Relaxed structures from a DFT study of W on Hf's site near the interface of amorphous HfO2 on monolayer WS2

They can include metastable forms and reference structures, such as a clean host or a free molecule. Learned potentials proposed many of the starting structures, and made any amorphous part.

A periodic cell (H16Hf91O192S64W33, charge +2), relaxed in HSE06+D3(BJ):
396
Lattice="12.6809 10.9819 0 -12.6808 10.9819 0 0 0 19.6542" pbc="T T T"
S 1.317 1.389 1.536
S -3.43 4.122 1.528
S -0.26 4.123 1.532
S -5.036 6.877 1.512
S -1.85 6.865 1.506
S 1.32 6.875 1.525
S 7.643 6.877 1.51
S -9.772 9.638 1.523
S -6.622 9.635 1.542
S -3.44 9.643 1.532
S -0.255 9.633 1.505
S 2.906 9.635 1.529
S 6.056 9.632 1.543
S 9.24 9.64 1.523
S -8.209 12.374 1.538
S -5.039 12.37 1.522
S -1.85 12.375 1.548
S 1.314 12.367 1.534
S 4.47 12.372 1.534
S 7.641 12.37 1.514
S 10.835 12.378 1.544
S -6.624 15.109 1.528
S -3.432 15.1 1.528
S -0.263 15.103 1.527
S 2.892 15.108 1.547
S 6.057 15.111 1.523
S -1.851 17.845 1.498
S 1.321 17.855 1.515
S 4.467 17.875 1.545
S -0.254 20.617 1.496
S 2.893 4.128 1.556
S 4.463 6.893 1.552
W -1.839 8.702 3.046
W -1.838 19.683 3.037
W -0.265 0.461 3.079
W -1.85 3.226 3.091
W 1.312 3.211 3.103
W -6.615 5.965 3.071
W -3.448 5.964 3.059
W -0.266 5.961 3.071
W 2.896 5.963 3.094
W 6.066 5.965 3.074
W -8.2 8.716 3.088
W -5.038 8.704 3.066
W 1.317 8.707 3.067
W 4.48 8.717 3.093
W 7.645 8.704 3.063
W -0.266 11.444 3.082
W -9.788 11.457 3.092
W -6.619 11.459 3.087
W -3.453 11.463 3.077
W 2.891 11.457 3.092
W 6.061 11.459 3.082
W 9.228 11.462 3.068
W -8.198 14.199 3.094
W -5.032 14.202 3.069
W -1.85 14.208 3.091
W 1.311 14.193 3.095
W 4.483 14.199 3.087
W 7.649 14.202 3.064
W -3.447 16.945 3.054
W -0.265 16.943 3.063
W 2.896 16.944 3.084
W 1.319 19.688 3.057
S 1.298 1.371 4.638
S -3.451 4.142 4.623
S -0.27 4.148 4.639
S -5.028 6.879 4.614
S -1.866 6.878 4.599
S 1.313 6.882 4.63
S 4.491 6.88 4.635
S 7.657 6.881 4.613
S -9.793 9.617 4.631
S -6.607 9.623 4.639
S -3.436 9.599 4.58
S -0.265 9.602 4.605
S 2.889 9.621 4.637
S 6.077 9.625 4.638
S 9.25 9.599 4.573
S -8.201 12.369 4.645
S -5.037 12.379 4.631
S -1.869 12.363 4.633
S 1.298 12.357 4.634
S 4.481 12.371 4.64
S 7.646 12.378 4.623
S 10.809 12.359 4.626
S -6.605 15.123 4.627
S -3.449 15.128 4.623
S -0.267 15.133 4.635
S 2.905 15.117 4.643
S 6.075 15.121 4.622
S -1.865 17.861 4.59
S 1.314 17.864 4.621
S 4.488 17.86 4.63
S -0.262 20.579 4.595
S 2.906 4.136 4.651
H -3.679 10.118 6.691
H 8.999 10.096 6.696
H -1.341 7.473 6.917
H -1.386 18.386 6.939
H -3.735 3.362 7.147
O 2.451 12.939 7.24
O -10.204 13.043 7.247
H -3.711 14.411 7.178
O 11.865 10.646 7.28
O -0.749 10.667 7.349
O -0.648 2.558 7.365
H 6.277 5.438 7.427
O -0.514 7.535 7.404
O -3.514 10.773 7.373
O 9.113 10.761 7.38
O -0.615 13.55 7.42
O -0.536 18.476 7.378
Hf 10.696 12.161 7.546
H 6.309 16.396 7.456
O 1.563 4.768 7.628
O -5.974 6.285 7.59
O 6.701 6.298 7.566
O 3.607 6.628 7.61
Hf -1.951 12.169 7.561
O 1.609 15.716 7.658
O 3.627 17.609 7.668
O -8.39 9.817 7.839
O 4.294 9.76 7.834
O 5.319 14.835 7.823
O -7.362 14.887 7.803
O 8.896 13.764 7.92
O -10.792 9.789 7.973
O -3.781 13.838 7.954
O 1.909 9.767 8.058
Hf 1.021 2.861 8.342
Hf 3.574 4.743 8.251
Hf -9.603 11.515 8.329
Hf 3.1 11.487 8.328
O 5.152 12.027 8.299
O -7.521 12.1 8.271
Hf 3.605 15.729 8.312
O -1.675 4.979 8.366
Hf 1.061 13.832 8.39
O -1.671 15.983 8.391
Hf -0.042 20.26 8.412
O 7.548 8.936 8.524
O -5.133 9 8.493
Hf -0.036 9.281 8.495
Hf 0.084 5.823 8.58
Hf -9.446 8.244 8.641
Hf 0.102 16.798 8.597
Hf 3.244 8.194 8.665
Hf -6.115 13.596 8.674
Hf 6.569 13.553 8.676
Hf 5.954 10.139 8.869
Hf -6.718 10.239 8.855
O 1.296 7.492 9.137
O 1.281 18.508 9.081
O 1.066 1.137 9.318
Hf 7.189 6.987 9.293
Hf -5.496 7.081 9.27
O 7.45 11.586 9.32
O -5.199 11.674 9.261
Hf 9.093 10.031 9.424
Hf -3.596 10.068 9.425
O 1.136 12.091 9.407
O -1.978 19.815 9.432
O -3.602 6.412 9.455
O -1.98 8.856 9.46
O -2.231 11.71 9.461
O 10.43 11.699 9.451
O -3.573 17.423 9.456
O 2.991 3.255 9.59
Hf -3.088 4.393 9.62
O -7.395 8.098 9.583
O 5.283 8.068 9.606
O 2.987 14.169 9.6
O 7.475 15.311 9.588
Hf -3.088 15.394 9.641
O -5.241 15.454 9.616
O 0.58 15.225 9.933
O 0.609 4.261 9.951
O 3.633 5.645 10.137
O 3.701 16.512 10.202
O -9.513 11.168 10.335
O -0.546 6.524 10.445
O 3.244 11.108 10.421
O 0.434 20.708 10.364
O 0.489 9.67 10.468
O -6.742 13.545 10.539
O -0.479 17.528 10.477
O -1.58 3.189 10.595
O 5.95 13.483 10.552
O -1.584 14.186 10.617
O 3.084 8.388 10.816
O 5.658 10.547 10.823
O -6.895 10.575 10.793
O 3.052 19.276 10.762
O -4.257 8.54 10.866
O 8.451 8.541 10.894
Hf -2.502 7.341 10.963
O -4.144 13.645 11.017
Hf -2.459 18.332 10.965
O -6.209 6.199 11.073
O 8.549 13.592 11.069
O 6.463 6.276 11.168
Hf 0.853 7.842 11.241
Hf -11.498 11.516 11.206
Hf 0.873 18.949 11.194
Hf 4.566 6.939 11.332
O -3.83 10.935 11.328
Hf 1.132 11.487 11.266
Hf 10.324 12.532 11.342
Hf -2.405 12.567 11.336
Hf 4.609 17.97 11.302
Hf 2.863 4.042 11.43
O -2.452 5.323 11.403
O 8.893 10.912 11.351
Hf 7.135 12.039 11.438
Hf -5.599 12.065 11.442
O -2.428 16.333 11.407
Hf 2.945 14.967 11.474
Hf -0.517 4.671 11.645
Hf 6.833 15.129 11.572
Hf -5.878 15.165 11.588
Hf -0.489 15.663 11.665
Hf -8.64 10.194 11.873
W 4.016 10.216 11.86
O 1.479 5.556 11.967
O 1.515 16.377 11.997
O 1.788 2.337 12.102
O -1.05 8.219 12.145
O 1.844 13.228 12.144
O -0.623 0.777 12.222
O 4.819 4.342 12.248
O -0.643 11.747 12.212
O -1.038 19.249 12.155
O 4.887 15.18 12.31
O -7.459 8.595 12.505
O 5.007 8.761 12.515
O -10.607 10.234 12.494
O 2.273 10.249 12.542
Hf -4.439 9.308 12.78
Hf 8.321 9.306 12.796
O -3.418 7.403 13.008
O 4.522 11.447 13.009
O -5.846 13.448 13.049
O -4.508 15.68 13.049
O -3.385 18.394 13.026
O 1.528 18.859 13.043
O -4.499 4.667 13.053
O 1.513 7.955 13.089
O -8.137 11.619 13.058
O 6.853 13.374 13.075
O 3.773 17.507 13.138
O 3.761 6.621 13.197
O 7.071 10.835 13.154
O -5.55 10.898 13.199
O -2.882 12.69 13.312
O 9.83 12.678 13.324
O -0.36 3.622 13.384
O -0.359 14.552 13.383
O -2.736 9.834 13.532
O 9.991 9.847 13.562
O 2.748 4.093 13.672
O -0.47 6.193 13.728
O 2.793 15.002 13.705
O -0.485 17.125 13.659
Hf 1.766 6.107 14.034
Hf 1.801 17.052 14
Hf -1.645 7.965 14.083
Hf -1.6 18.922 14.092
Hf 1.329 2.624 14.161
O -6.649 5.949 14.206
O 6.005 5.985 14.222
Hf -1.523 11.357 14.168
Hf 11.224 11.358 14.172
Hf 1.329 13.586 14.175
Hf -7.658 7.735 14.35
Hf -4.152 14.021 14.3
Hf 8.572 14.017 14.291
Hf -4.622 6.295 14.422
Hf 5.043 7.793 14.413
O -5.5 8.319 14.409
O 7.155 8.318 14.36
Hf -4.625 17.278 14.406
Hf 1.622 20.432 14.393
Hf 4.612 4.514 14.46
Hf 1.609 9.44 14.493
O -0.428 9.61 14.536
Hf -6.789 11.894 14.466
Hf 6.004 11.888 14.524
Hf 4.651 15.445 14.455
O -0.412 20.568 14.578
O -10.988 11.533 14.668
O 1.708 11.509 14.684
O -9.108 9.105 14.846
O 3.561 9.106 14.951
O 4.773 13.423 15.105
O -7.9 13.522 15.129
O -2.683 17.157 15.149
Hf -1.107 4.807 15.227
O -2.671 6.207 15.161
Hf -1.109 15.771 15.186
O 0.951 15.544 15.339
O -0.23 1.794 15.363
O 0.946 4.579 15.359
O 1.336 7.545 15.442
O -0.233 12.742 15.372
O 1.375 18.519 15.384
O -2.485 3.295 15.474
O -4.852 4.533 15.527
O 3.424 5.85 15.511
O -5.16 12.79 15.546
O -2.491 14.265 15.463
O -4.871 15.531 15.521
O 3.464 16.827 15.474
O 7.555 12.759 15.554
O -6.969 10.318 15.687
O 5.754 10.295 15.673
O -2.5 11.534 15.836
O 10.205 11.534 15.832
O -2.713 8.724 15.907
O 9.927 8.713 15.896
O 2.271 2.608 16.113
O 2.265 13.57 16.128
O -7.437 7.81 16.377
O 5.257 7.812 16.409
O -0.695 17.552 16.405
O -0.696 6.515 16.523
O -4.832 6.944 16.492
O 7.851 6.948 16.478
Hf -5.615 8.912 16.609
Hf 7.101 8.904 16.648
O -11.018 9.678 16.648
O 5.291 15.446 16.579
O -7.403 15.513 16.605
O 1.627 9.676 16.7
Hf -11.379 11.711 16.722
Hf 1.275 11.716 16.753
Hf -8.778 9.516 16.859
Hf 3.894 9.509 16.935
Hf -1.438 2.086 17.066
Hf -1.463 13.087 17.057
Hf 4.236 13.444 17.1
Hf -8.44 13.457 17.102
Hf -2.509 18.1 17.124
O -0.841 4.069 17.192
Hf -2.51 7.132 17.153
O -4.6 10.533 17.175
O 8.097 10.541 17.174
O -0.849 15.081 17.167
Hf 0.836 18.72 17.25
Hf 1.233 3.984 17.324
Hf -5.474 5.073 17.341
Hf 0.816 7.717 17.323
O -9.329 11.527 17.293
O 3.335 11.518 17.335
Hf 1.229 14.975 17.311
Hf -5.479 16.062 17.344
Hf -2.425 10.2 17.388
Hf 10.277 10.186 17.367
O -0.617 11.128 17.435
O 12.088 11.112 17.416
Hf 3.801 5.979 17.49
Hf -4.936 12.547 17.517
Hf 3.798 16.98 17.452
Hf 7.77 12.547 17.553
O 3.063 18.896 17.808
O 1.642 5.917 17.901
O 3.064 7.915 17.857
O -6.878 12.574 17.922
O 5.812 12.552 17.9
O 1.633 16.914 17.85
O -1.079 19.446 17.944
O 0.571 2.206 18.026
O -1.074 8.475 17.979
O 0.546 13.21 18.029
O 3.253 14.988 18.043
O 3.255 3.996 18.067
O -4.849 14.43 18.14
O -3.528 5.668 18.245
O -7.033 9.448 18.158
O 5.678 9.464 18.173
O -2.94 12.269 18.206
O 9.759 12.257 18.217
O 7.831 14.426 18.159
O -3.527 16.661 18.247
O -3.718 8.53 18.281
O 8.944 8.52 18.261
O 5.67 6.062 18.544
O 5.658 17.033 18.515
H -6.848 10.308 18.552
H 5.861 10.329 18.559
H -3.159 4.901 18.689
H -3.164 15.887 18.683
H -6.863 6.782 19.116
H 5.829 6.762 19.181
H -3.838 8.413 19.224
H 8.825 8.387 19.203

A periodic cell (H16Hf91O192S64W33, charge +1, net moment 1 μB), relaxed in HSE06+D3(BJ):
396
Lattice="12.6809 10.9819 0 -12.6808 10.9819 0 0 0 19.6542" pbc="T T T"
S 1.304 1.377 1.538
S -3.443 4.111 1.529
S -0.273 4.112 1.532
S -5.048 6.868 1.512
S -1.862 6.856 1.505
S 1.309 6.864 1.524
S 7.631 6.868 1.514
S -9.785 9.627 1.526
S -6.634 9.624 1.544
S -3.453 9.633 1.534
S -0.268 9.623 1.504
S 2.895 9.625 1.53
S 6.045 9.622 1.547
S 9.228 9.631 1.532
S -8.222 12.363 1.54
S -5.05 12.36 1.523
S -1.861 12.366 1.549
S 1.303 12.357 1.537
S 4.459 12.361 1.538
S 7.63 12.359 1.519
S 10.822 12.366 1.548
S -6.637 15.101 1.529
S -3.445 15.092 1.53
S -0.275 15.093 1.53
S 6.045 15.1 1.525
S -1.863 17.837 1.503
S 1.309 17.846 1.518
S 4.454 17.864 1.547
S -0.267 20.606 1.501
S 2.88 4.117 1.556
S 4.452 6.881 1.553
S 2.88 15.097 1.55
W -1.851 8.692 3.046
W -1.851 19.674 3.043
W -0.277 0.451 3.083
W -1.862 3.216 3.092
W 1.299 3.201 3.103
W -6.628 5.954 3.072
W -3.46 5.954 3.058
W -0.278 5.951 3.07
W 2.883 5.952 3.093
W 6.053 5.955 3.076
W -8.212 8.706 3.091
W -5.05 8.694 3.068
W 1.306 8.696 3.066
W 4.468 8.705 3.095
W 7.632 8.694 3.068
W -9.801 11.446 3.095
W -6.632 11.449 3.088
W -0.278 11.434 3.084
W 2.88 11.447 3.094
W 6.049 11.448 3.087
W -3.465 11.454 3.078
W 9.217 11.453 3.074
W -8.211 14.189 3.094
W -5.044 14.192 3.07
W -1.862 14.198 3.092
W 1.299 14.183 3.099
W 4.47 14.189 3.09
W 7.637 14.192 3.067
W -3.46 16.936 3.058
W -0.278 16.933 3.067
W 2.884 16.934 3.087
W 1.307 19.678 3.061
S 1.287 1.362 4.641
S -3.463 4.134 4.624
S -0.282 4.14 4.639
S -5.039 6.869 4.615
S -1.878 6.867 4.597
S 1.3 6.872 4.63
S 4.478 6.868 4.637
S 7.644 6.87 4.617
S -9.804 9.607 4.634
S -6.619 9.613 4.64
S -3.447 9.589 4.582
S -0.276 9.591 4.604
S 2.876 9.609 4.638
S 6.063 9.614 4.641
S 9.237 9.589 4.58
S 1.286 12.346 4.638
S -8.213 12.359 4.646
S -5.049 12.369 4.632
S -1.881 12.354 4.633
S 4.469 12.361 4.644
S 7.633 12.369 4.628
S 10.798 12.352 4.63
S -6.618 15.112 4.628
S -3.462 15.117 4.625
S -0.28 15.123 4.637
S 2.893 15.107 4.646
S 6.062 15.112 4.624
S -1.877 17.85 4.595
S 4.477 17.85 4.632
S 1.302 17.854 4.625
S -0.274 20.571 4.601
S 2.893 4.125 4.651
H -3.664 10.12 6.694
H 9.007 10.102 6.698
H -1.392 7.459 6.942
H -1.401 18.398 6.961
H -3.713 3.377 7.154
O -10.202 13.034 7.249
O 2.468 12.975 7.236
H -3.695 14.408 7.171
O -0.782 10.671 7.311
O 11.873 10.652 7.282
O -0.644 2.568 7.364
H 6.278 5.435 7.439
O -0.54 7.532 7.381
O -3.532 10.787 7.372
O 9.125 10.77 7.378
O -0.62 13.553 7.39
O -0.541 18.486 7.38
H 6.307 16.404 7.468
O 1.578 4.773 7.634
O -5.968 6.293 7.589
O 6.715 6.291 7.562
O 3.617 6.628 7.643
Hf -1.965 12.183 7.565
Hf 10.703 12.168 7.558
O 1.604 15.735 7.649
O 3.628 17.614 7.663
O -8.388 9.814 7.842
O 4.293 9.79 7.83
O -7.37 14.885 7.824
O 5.323 14.853 7.821
O -3.761 13.825 7.941
O 8.911 13.772 7.922
O -10.79 9.787 7.976
O 1.895 9.783 8.005
Hf 1.026 2.866 8.349
Hf 3.578 4.749 8.303
O -1.697 5.005 8.349
Hf -9.604 11.513 8.335
Hf 3.093 11.502 8.338
O -7.522 12.097 8.278
O 5.155 12.051 8.297
Hf 3.602 15.73 8.308
Hf -0.043 9.289 8.447
Hf 1.054 13.84 8.369
O -1.67 15.983 8.381
Hf -0.042 20.267 8.421
O -5.134 8.999 8.5
O 7.551 8.951 8.516
Hf 0.079 5.826 8.576
Hf -9.443 8.241 8.647
Hf 3.234 8.226 8.642
Hf 0.103 16.804 8.596
Hf -6.113 13.595 8.683
Hf 6.569 13.559 8.678
Hf -6.718 10.238 8.863
Hf 5.955 10.162 8.878
O 1.285 7.512 9.098
O 1.281 18.509 9.083
O 1.057 1.133 9.32
Hf 7.191 7.004 9.284
Hf -5.494 7.078 9.278
O 7.463 11.609 9.304
O -5.197 11.674 9.269
O -1.989 8.851 9.436
Hf 9.091 10.037 9.425
Hf -3.593 10.068 9.426
O 1.118 12.106 9.365
O -1.98 19.818 9.43
O -3.602 6.423 9.463
O -2.228 11.711 9.462
O 10.439 11.696 9.457
O -3.574 17.418 9.452
O 2.958 3.247 9.615
Hf -3.083 4.404 9.621
O -7.396 8.098 9.589
O 5.291 8.082 9.575
O 2.984 14.182 9.598
O 7.477 15.326 9.59
O -5.224 15.424 9.604
Hf -3.081 15.392 9.637
O 0.546 4.264 9.905
O 0.581 15.233 9.927
O 3.693 5.595 10.193
O 3.696 16.526 10.195
O -9.515 11.168 10.34
O 0.45 9.697 10.409
O 3.185 11.095 10.391
O 0.436 20.703 10.373
O -0.514 6.543 10.454
O -6.736 13.54 10.548
O -0.483 17.529 10.475
O -1.592 3.192 10.603
O 5.946 13.492 10.551
O -1.577 14.183 10.613
O 3.071 8.37 10.768
O 5.721 10.529 10.828
O -6.897 10.575 10.799
O 3.05 19.277 10.77
O -4.247 8.545 10.871
O 8.451 8.534 10.886
Hf -2.483 7.349 10.959
O -4.136 13.644 11.03
Hf -2.464 18.333 10.962
O -6.208 6.206 11.082
O 6.464 6.253 11.14
O 8.542 13.597 11.067
Hf 0.866 7.909 11.206
Hf -11.502 11.518 11.211
Hf 1.139 11.499 11.243
Hf 0.874 18.941 11.198
Hf 4.591 7.019 11.317
O -3.819 10.935 11.333
O 8.882 10.911 11.346
Hf 10.313 12.538 11.343
Hf -2.394 12.564 11.344
Hf 4.608 17.968 11.309
O -2.433 5.338 11.396
Hf 7.123 12.037 11.438
Hf -5.591 12.058 11.449
O -2.427 16.33 11.404
Hf 2.945 4.02 11.48
Hf 2.939 14.976 11.469
Hf -0.495 4.674 11.644
Hf 6.834 15.129 11.572
Hf -5.851 15.158 11.593
Hf -0.487 15.661 11.661
Hf -8.642 10.198 11.88
W 4.032 10.256 11.872
O 1.504 5.463 11.972
O 1.511 16.394 11.995
O 1.802 2.32 12.117
O -1.042 8.246 12.142
O 1.824 13.259 12.129
O -0.63 0.775 12.222
O -0.645 11.75 12.218
O -1.043 19.247 12.152
O 4.878 4.25 12.318
O 4.882 15.196 12.305
O -7.464 8.598 12.51
O 5.122 8.709 12.512
O -10.606 10.241 12.504
O 2.165 10.263 12.513
Hf -4.419 9.305 12.785
Hf 8.288 9.3 12.79
O -4.493 4.673 13.05
O -3.402 7.403 13.009
O -3.395 18.389 13.024
O 1.527 18.864 13.049
O 1.534 7.911 13.051
O 4.5 11.466 13.065
O -8.128 11.622 13.065
O -5.815 13.424 13.062
O 6.847 13.389 13.072
O -4.494 15.675 13.063
O 3.772 17.512 13.149
O 3.776 6.572 13.164
O -5.546 10.882 13.2
O 7.09 10.857 13.176
O -2.87 12.689 13.321
O 9.818 12.676 13.323
O -0.363 3.602 13.383
O -0.361 14.564 13.387
O -2.721 9.833 13.54
O 9.967 9.841 13.558
O 2.779 4.06 13.701
O -0.471 6.173 13.69
O 2.79 15.01 13.703
O -0.482 17.137 13.677
Hf 1.789 6.089 14.012
Hf 1.796 17.056 14.005
Hf -1.619 7.957 14.077
Hf -1.613 18.93 14.085
Hf 1.334 2.614 14.162
O -6.646 5.954 14.207
O 6.024 5.983 14.229
Hf -1.502 11.35 14.165
Hf 11.205 11.353 14.166
Hf 1.332 13.586 14.169
Hf -4.137 14.015 14.31
Hf 8.565 14.017 14.289
Hf -4.615 6.295 14.417
Hf -7.653 7.74 14.353
Hf 5.034 7.782 14.369
O -5.492 8.317 14.409
O 7.178 8.326 14.395
Hf 1.635 9.448 14.422
Hf -4.619 17.279 14.422
Hf 1.619 20.434 14.401
Hf 4.643 4.498 14.472
O -0.407 9.602 14.537
Hf -6.774 11.89 14.468
Hf 5.988 11.892 14.521
Hf 4.649 15.454 14.454
O -0.416 20.573 14.565
O -10.974 11.528 14.683
O 1.723 11.521 14.684
O -9.11 9.1 14.855
O 3.569 9.1 14.928
O 4.783 13.447 15.115
Hf -1.1 4.797 15.199
O -2.668 6.194 15.152
O -7.881 13.507 15.154
Hf -1.103 15.774 15.198
O -2.671 17.168 15.16
O 0.953 4.571 15.346
O 0.955 15.544 15.344
O -0.228 1.78 15.364
O 1.356 7.545 15.401
O -0.227 12.741 15.368
O 1.365 18.52 15.393
O -2.483 3.29 15.467
O -4.852 4.536 15.525
O 3.442 5.851 15.5
O -2.481 14.266 15.475
O -4.86 15.529 15.536
O 3.459 16.826 15.482
O -5.147 12.785 15.559
O 7.552 12.767 15.556
O -6.963 10.31 15.686
O 5.747 10.32 15.694
O -2.488 11.528 15.835
O 10.203 11.532 15.835
O -2.707 8.718 15.9
O 9.954 8.714 15.903
O 2.276 2.601 16.123
O 2.274 13.575 16.126
O -7.431 7.808 16.382
O 5.263 7.825 16.391
O -0.684 6.531 16.468
O -4.824 6.945 16.493
O 7.862 6.949 16.497
O -0.683 17.521 16.452
Hf -5.61 8.91 16.607
Hf 7.093 8.902 16.629
O -7.389 15.508 16.62
O 5.296 15.465 16.589
O -11.018 9.676 16.657
O 1.649 9.673 16.679
Hf -11.379 11.71 16.73
Hf 1.292 11.705 16.739
Hf -8.777 9.512 16.865
Hf 3.902 9.507 16.911
Hf -1.438 2.092 17.058
Hf -2.493 7.123 17.138
Hf -1.447 13.075 17.058
Hf -8.435 13.448 17.116
Hf 4.242 13.442 17.104
Hf -2.493 18.102 17.138
O -0.839 4.08 17.176
O -4.593 10.527 17.182
O 8.098 10.534 17.185
O -0.837 15.064 17.177
Hf 1.237 3.987 17.313
Hf -5.467 5.075 17.34
Hf 0.836 7.726 17.278
O -9.327 11.522 17.311
O 3.347 11.52 17.33
Hf 1.238 14.967 17.313
Hf 0.844 18.711 17.264
Hf -2.411 10.19 17.379
Hf 10.281 10.187 17.372
O -0.604 11.117 17.432
O 12.088 11.116 17.425
Hf -5.469 16.062 17.355
Hf 3.81 5.983 17.477
Hf -4.925 12.544 17.527
Hf 7.772 12.544 17.547
Hf 3.809 16.973 17.457
O 3.073 7.912 17.844
O 3.071 18.895 17.816
O 1.646 5.922 17.876
O -6.87 12.563 17.937
O 5.818 12.561 17.915
O 1.65 16.905 17.863
O 0.566 2.215 18.026
O -1.054 8.463 17.963
O 0.564 13.196 18.029
O -1.056 19.448 17.953
O 3.258 3.999 18.067
O 3.264 14.981 18.053
O -3.513 5.666 18.242
O -7.027 9.456 18.159
O 5.677 9.452 18.175
O -2.929 12.264 18.209
O 9.762 12.265 18.217
O -4.849 14.427 18.157
O 7.839 14.427 18.155
O -3.69 8.523 18.281
O 8.979 8.523 18.278
O -3.509 16.653 18.253
O 5.676 6.083 18.544
H -6.845 10.327 18.531
O 5.671 17.04 18.525
H 5.864 10.316 18.56
H -3.145 4.887 18.665
H -3.141 15.87 18.671
H -6.847 6.802 19.109
H 5.835 6.83 19.124
H -3.797 8.397 19.225
H 8.866 8.401 19.221
